DFT results

| Formula | Theory | Remark | Result |
|---|---|---|---|
| P6322 Ni3N(0001) on P42/mnm SnO2(100), fit 2 | r2SCAN+rVV10 with HSE06 band edges | this method failed a lab check: a barrier's change between two metals on one substrate | electron barrier -0.233 eV; hole barrier 3.09 eV |
| Fm-3m MgO(100) on Imma Zn2SnO4(010) [spinel (110)] | r2SCAN+rVV10 with HSE06 band edges | - | valence offset (film less substrate) -0.660 eV; conduction offset (film less substrate) 3.22 eV |
| P41212 SiO2(100) on P-1 HfZrO4(101) [baddeleyite (-101)] | r2SCAN+rVV10 | - | work of separation 3.23 J/m²; shortest distance across 1.63 Å; interface dipole 5.30 eV |
| GaAs(110)/ZnGeAs2(110) | r2SCAN+rVV10 with HSE06 band edges | - | valence offset (film less substrate) -0.0872 eV; conduction offset (film less substrate) 0.197 eV |